Computed values

1. gas-phase dissociative electron attachment e⁻ + (CH2SiCl2)2 → C2H3Cl4Si2⁻ (SMILES Cl[Si]1(Cl)[CH][Si](Cl)(Cl)C1) + H, parent molecule: 1,1,3,3-tetrachloro-1,3-disilacyclobutane: B2GP-PLYP-D3(BJ)//ωB97X-D3(BJ) (remark: not checked against measurements) 0 K thermochemical threshold energy 0.94 eV
2. zinc-blende GeSi (F-43m), Mn on Si's site: DD-RSH-CAM (remark: may be too deep; less sure for a partly filled d or f shell; a charge may not be stable; this method missed its lab check) (2−/−) level relative to the valence band maximum 0.81 eV, (2−/−) level's depth below the conduction band minimum 0.20 eV